We ran DD-r²SCAN on Se on O's site in bixbyite In2O3 (space group Ia-3) (net spin 1 μB at charge +3 and 0 μB at charge +2, in a metastable form at charge +3) (remark: it has rearranged away from the named sites; one charge is never the lowest (negative U); the host itself traps this carrier about as well) and found that its ε(+2/+3) − E$_v$ is 0.42 eV and its E$_c$ − ε(+2/+3) is 3.10 eV. When an ordered monolayer of the alkyne C12H5F17 (R-C≡CH → RCC* + ½ H2, R = 1H,1H,2H,2H-perfluorodecyl) on bare Rh(111) is calculated with rev-vdW-DF2 (remark: this kind of calculation missed its lab check), the grafting density giving the lowest per-molecule energy (of 2.3, 2.68 and 3.22) is 2.68 molecules/nm². When chlorine trapped by the aluminum vacancy in vanadium aluminum carbide (V$_2$AlC) (space group P6$_3$/mmc, no. 194) (Cl coordinated by 3 V, vacancy formation energy included, Cl referenced to Cl$_2$ gas and removed Al to elemental Al) is calculated with PBEsol on rescaled r²SCAN geometries (remark: not checked against measurements), the heat of solution without zero-point correction is 2.01 eV and the ΔE$_{sol}$ (with r2SCAN ZPE correction) is 2.04 eV. We ran RPBE on r²SCAN+rVV10 geometries on ferroelectric orthorhombic (Pca2_1) Hf$_{0.5}$Zr$_{0.5}$O$_2$(001) sandwiched between short-circuited Si-terminated CoSi$_2$(001) electrodes (8 cation planes thick, ordered alloy, fluorite-type CoSi2 strained to fit the film, abrupt single-domain model, polarization counted from cubic fluorite, with 1/2 O removed for each outermost cation at its top interface, polarized away from the top interface) (remark: not checked against measurements; the electrode is strained by up to 5.1%; includes any change in the interface's reconstruction) and found that its energy relative to the stoichiometric interface (O$_2$ reference at 0 K, uncorrected) is 3.73 eV per O removed. When rock-salt ZnO co-doped with 4.17 at.% Na and 4.17 at.% In (cation basis) (0 GPa, Zn$_{44}$Na$_2$In$_2$O$_{48}$ quasirandom supercell, single configuration) is calculated with DFT (PBEsol) (remark: not checked against measurements), the unit-cell parameter a is 4.292 Å. We ran BEEF-vdW on rev-vdW-DF2 geometries on an ordered monolayer of the phosphonic acid C7H9O3P (R-PO(OH)2 → RPO3H* + ½ H2, R = benzyl) on (110) face of bare tungsten (remark: not checked against measurements; a small difference, which magnifies errors) and found that its energy change per molecule added on taking the packing density from 3.54 to 4.04 per nm² (negative if energy is released) is -2.3 eV and its energy change per molecule added on taking the packing density from 4.04 to 4.72 per nm² (negative if energy is released) is -1.2 eV. When an N atom (in H3N2; bonded to 2 H and N, and to In of the surface) of the adsorbed product of the step N2H4 → NHNH2* + H* (N2H4 dissociates at a bond to H) on bare InP(110) (coverage 0.68 per nm²) is calculated with PBEsol ΔSCF on r²SCAN+rVV10 geometries (remark: its lab check passed, but had no case like this; the product may have lower forms), the N 1s binding energy (referenced to the vacuum level of the adsorbate-free surface, calibrated to one measured line) is 404.94 eV. We ran r2SCAN meta-GGA on a pair of substitutional Mn and P atoms on the Cu sublattice of Cu (space group Fm$\bar{3}$m, no. 225) (supercell of 108 sites, pair distance 4.41 Å, ideal sites 4.37 Å apart, 2 shared host neighbours) and found that its excess relaxation volume of the pair over the two separated defects combined is -0.1 Å³, its maximum displacement d$_{max}$ of the host atoms is 0.04 Å, its q$_{Bader}$(Mn) is 0.72 e, its minimum Mn-Cu distance is 2.55 Å, its off-center displacement of Mn is 0.01 Å and its q$_{Bader}$(P) is -0.57 e. We ran rev-vdW-DF2 on the elementary step O$_2$* → 2O* on Ir(211) with an O precoverage of 9.1 × 10¹⁴ atoms/cm² (simulation cell of 1.09 nm² in the surface plane) (remark: this method missed its lab check on clean surfaces' barriers; the layer has a lower arrangement that the search missed; the layer rearranges into a higher form than its reference, and a lower one may exist; the search may have missed a lower arrangement of the layer) and found that its transition-state energy relative to that on the clean surface, both referenced to the gas phase is 1.70 eV. When F-43m CdTe containing 2.3×10²⁰ cm⁻³ of I_Te defects (1.56% of Te sites) (periodically arranged neutral impurities, cell dimensions from r2SCAN+rVV10 for the undoped crystal, no spin-orbit interaction) is calculated with TASK on r²SCAN geometries (remark: the same calculation in HSE06 missed its lab check), the calculated doped-minus-undoped band gap difference using the host-like band edges is -0.015 eV. When Mg-substituted wurtzite AlN, 6.25% on cation sites, with 2.08% of N sites vacant to compensate (zero pressure, single Al$_{45}$Mg$_3$N$_{47}$ SQS realization, uniform (no nucleation or domain walls) switching through the layered hexagonal structure) is calculated with HSE06 on r²SCAN+rVV10 geometries, the calculated bandgap (at the transition state) is 1.80 eV. We ran HSE06-D3(BJ)//r²SCAN+rVV10 on the reaction Zr* + 4 F* + 2 CO(g) → Zr vacancy + ZrF4(CO)2(g) at a top Zr atom (originally bonded to 6 F) on amorphous ZrF4 (1.39 nm² cell) (remark: not checked against measurements; one site of one small amorphous model) and found that its overall reaction energy per removed atom is 2.21 eV. We ran r2SCAN meta-GGA on an unsupported 1.09-nm-thick nanosheet with (112) faces, made of niobium phosphide (NbP) (space group I4$_1$md, no. 109) (10 atomic planes, different top and bottom terminations (top: Nb), ordered array of 3.4 N adatoms per nm² on the upper surface) (remark: magnetic here, unlike the bulk, perhaps spuriously; functionals differ widely on its moments) and found that its largest atomic moment, m$_{max}$ is 0.33 μ_B, its minimum local magnetic moment (negative if antiparallel to the largest) is -0.04 μ_B and its signed sum of atomic magnetic moments in the 21-atom cell is 0.39 μ_B. When an O vacancy holding one H (charge 0; as H on metal; the missing O was bonded to 2 In and 2 Zn; nearest metals In at 2.0 Å, Zn at 2.2 Å, Zn at 2.2 Å, In at 2.2 Å and Ga at 2.7 Å) in low-density a-InGaZnO$_4$ (ρ = 5.24 g/cm³) is calculated with LAK on r²SCAN geometries (remark: not checked against measurements; a learned potential made the glass; it may ionize in a larger cell; this form is never the stable one in HSE06), the standard deviation σ of the entire In, Ga and H hyperfine pattern in ESR is 66.2 mT, the rms width of the whole ESR spectrum from In, Ga and H hyperfine coupling with the dominant nucleus omitted is 20.5 mT and the PR_spin (fraction of cell, ≈170 atoms) is 0.042. We ran PBE0-D3(BJ)//ωB97X-D3(BJ) on the ion-pair process e⁻ + Cr(CO)$_4$(PH$_3$) → [Cr(CO)$_3$(PH$_3$)]⁻ + [CO]⁺ + e⁻ (gas phase) (remark: not checked against measurements) and found that its thermodynamic energy threshold E$_{thr}$ at 0 K is 14.49 eV. We ran non-spin-polarized r²SCAN+rVV10//rev-vdW-DF2 in VASP on the reaction Cu(vtms)* → Cu* + vtms* on θ-CuAl2(101) (vtms: vinyltrimethylsilane, SiC5H12) (remark: the same calculation in rev-vdW-DF2 missed its lab check; these minima needn't be the lowest) and found that its E$_a$,fwd (from the adjacent pre-TS minimum) is 0.506 eV and its reverse activation barrier from the local minimum immediately after the transition state is 0.222 eV.